With DFT (r2SCAN), we obtain for Co₁₃Rh₃ [P6̄m2] a density of states at the Fermi energy of 0.71 per eV per atom. Calculations on NaRaH₃ [Pm3̄m] with DFT (r2SCAN) yield a principal EFG component V_zz at the Na site of 0.00 ×10²¹ V/m², a principal EFG component V_zz at the Ra site of 0.00 ×10²¹ V/m², a principal EFG component V_zz at the H site of 0.178 ×10²¹ V/m², a η_Q(H) of 0.00, a H quadrupolar coupling constant C_Q (absolute value) of 0.012 MHz and a highest NQR transition frequency for H of 0.009 MHz. Calculations on La4FeSn [Immm] with DFT (r2SCAN) yield a μ_0M_s of 0.099 T and an electron spin polarisation at ε_F of 29 %. Calculations on BaTb₂Te₄ [Pnma] with r²SCAN+rVV10 (remark: 4f levels left out) yield a first-order pressure coefficient of the electronic gap of -73.3 meV/GPa, a calculated ∂E_g/∂(ln V) of 3.24 eV, a calculated volume deformation potential of the minimum direct band gap of 3.24 eV and a bulk modulus of 44.2 GPa. With DFT (r2SCAN), we obtain for Mg₁₁Rh₂ [I4̄3m] an electron population outside the atomic regions per formula unit of 0.36. Calculations on MgAu3Sn [Pmmn] with DFT (r2SCAN) yield a plasma frequency of 5.77 eV, a r.m.s. Fermi speed of 9.16 ×10⁵ m/s, an electrical resistivity times electron MFP of 14.3 ×10⁻¹⁶ Ω m², a lowest plasma frequency ω_p of 5.22 eV, a maximum Drude plasma frequency of 6.51 eV and a ρλ product along the best axis of 12.2 ×10⁻¹⁶ Ω m². With DFT (r2SCAN), we obtain for SrPtSn [C2/m] an imaginary dielectric function ε_2 (interband only) at 0.5 eV of 29, an imaginary dielectric function ε_2 (interband only) at 0.75 eV of 30, an imaginary dielectric function ε_2 (interband only) at 1 eV of 28, an imaginary dielectric function ε_2 (interband only) at 1.25 eV of 24, an imaginary dielectric function ε_2 (interband only) at 1.5 eV of 17 and an imaginary dielectric function ε_2 (interband only) at 2 eV of 13. Calculations on Sc₂MgIr₂ [Immm] with DFT (r2SCAN) yield a plasma frequency of 3.89 eV, a r.m.s. Fermi speed of 4.55 ×10⁵ m/s, an electrical resistivity times electron MFP of 15.6 ×10⁻¹⁶ Ω m², a lowest plasma frequency ω_p of 3.39 eV, a maximum Drude plasma frequency of 4.63 eV and a ρλ product along the best axis of 11.2 ×10⁻¹⁶ Ω m². Calculations on TbZn₁₂ [I4/mmm] with DFT (r2SCAN) yield a mean Tb Bader volume of 17.6 Å3 and a mean Zn Bader volume of 14.9 Å3. Calculations on Sr₂MgPt₄Al₃ [P4̄m2] with DFT (r2SCAN) yield a volume-normalized absorption cross section of a small nanosphere in water (400–700 nm) of 31 μm²/μm³ and a volume-normalized absorption cross section of a small nanosphere in water (700–1350 nm) of 5.2 μm²/μm³. Calculations on ZrPd₁₂Au₆ [R3̄] with DFT (r2SCAN) yield a DOS at E_F with SOC of 0.39 per eV per atom. With DFT (r2SCAN), we obtain for Zr8O2N3 [C2/m] a plasma frequency of 2.70 eV, a r.m.s. Fermi speed of 2.96 ×10⁵ m/s, an electrical resistivity times electron MFP of 21.0 ×10⁻¹⁶ Ω m², a lowest plasma frequency ω_p of 2.28 eV, a maximum Drude plasma frequency of 3.15 eV and a ρλ product along the best axis of 15.9 ×10⁻¹⁶ Ω m². With r²SCAN+rVV10, we obtain for LiAg₂IBr₆ [P1] a 4d-projected electron count per Ag site in the occupied bands of 9.9, a barycentre of the filled part of the Ag 4d band referenced to the valence band edge E_v of -2.54 eV, a 5p-projected electron count per I site in the occupied bands of 4.3, a barycentre of the filled part of the I 5p band referenced to the valence band edge E_v of -4.14 eV, a 4p-projected electron count per Br site in the occupied bands of 5.4 and a barycentre of the filled part of the Br 4p band referenced to the valence band edge E_v of -2.44 eV. Calculations on LaCuGaAl₂ [Imm2] with DFT (r2SCAN) yield a cell volume per atom of 19.4 Å³ per atom. With hybrid DFT (HSE06), we obtain for CdNbO3F [P21/m] a calculated E_g^dir of 5.37 eV and a calculated band gap with SOC of 5.32 eV. Calculations on Na2ZnSbH [P21/m] with DFT (r2SCAN) yield a mean Na Bader volume of 10.7 Å3, a mean Zn Bader volume of 20.9 Å3, a mean Sb Bader volume of 52.4 Å3 and a mean H Bader volume of 16.2 Å3. With DFT (r2SCAN), we obtain for BaIrZnIn₂ [P4/mmm] a Ba 5d partial density of states at the Fermi level per eV per Ba atom of 1.29, an Ir 5d partial density of states at the Fermi level per eV per Ir atom of 0.65, a Zn 3d partial density of states at the Fermi level per eV per Zn atom of 0.007, an In 5s partial density of states at the Fermi level per eV per In atom of 0.020 and an In 5p partial density of states at the Fermi level per eV per In atom of 0.41. Calculations on NaIn₂GaF₆ [Fm3̄m] with hybrid DFT (HSE06) yield a calculated E_g^dir of 4.08 eV and a calculated band gap with SOC of 4.06 eV. Calculations on SrAl₃AmO₇ [Cmm2] with DFT (r2SCAN) yield an n-type DOS effective mass of 21 m0, a N_C (300 K) of 2.4e+21 cm⁻³, a ΔE to next CB (same spin) of 0.00 eV, a hole DOS mass m_dh of 23 m0, a N_V (300 K) of 2.8e+21 cm⁻³ and a spacing between the uppermost valence band and the next one of like spin of 0.00 eV. With r²SCAN+U, we obtain for InW₃O₉ [P6mm] a bulk modulus of 190 GPa. Calculations on EuNiGe [P2₁/c] with DFT (r2SCAN) yield a d_NN(Ni–Ge) of 2.29 Å and a d_NN(Eu–Ni) of 2.85 Å. Calculations on RbZnSbTe3 [Cmcm] with r²SCAN+rVV10 yield a 5p-projected electron count per Sb site in the occupied bands of 2.7, a 5s-projected electron count per Te site in the occupied bands of 1.9, an occupied Te 5s band center relative to the Fermi level of -10.96 eV, a 5p-projected electron count per Te site in the occupied bands of 4.7 and an occupied Te 5p band center relative to the Fermi level of -2.32 eV. With DFT (r2SCAN), we obtain for Ta7B4C4 [Immm] a 44 component of the elastic stiffness tensor in Voigt notation of 198 GPa, a 55 component of the elastic stiffness tensor in Voigt notation of 183 GPa and a 66 component of the elastic stiffness tensor in Voigt notation of 294 GPa. When Ba0.5Sr0.5TiO3 (alloy, Pm-3m) is measured, the optical gap is 3.05 eV (film, spin-coated at 5500 rpm on Si(100), annealed 850 C, reflectance Tauc plot). Calculations on BaSrTi2O6 [P4/mmm] with hybrid DFT (HSE06) yield a calculated E_g of 3.27 eV.